Simulation summary

According to PBEsol on r²SCAN+rVV10 geometries, an unsupported 6-cation-layer ZrO₂ (101) slab cleaved from the tetragonal P42/nmc phase (indexed on a 3.6 × 3.6 × 5.2 Å cell, bare, doped with 2 Al for Zr and 1 O vacancy per 45 Å² cell, dopants in the middle layers) (remark: not checked against measurements; the doped film is only metastable) has a solution energy (taking up corundum and giving off monoclinic ZrO2) of 1.141 eV per Al and a magnitude of the change on doping in the vacuum-level step of 0.08 eV.

According to r²SCAN on r²SCAN+rVV10 geometries, an m-HfO₂ (1̄11) slab in vacuum (P21/c, 6 cation layers) (bare, doped with 1 Al for Hf and 1 interstitial H per 44 Å² cell, dopants in the middle layers) (remark: not checked against measurements) has a solution energy (taking up corundum and H2O and giving off monoclinic HfO2) of 1.132 eV per Al and a magnitude of the change on doping in the vacuum-level step of 0.26 eV.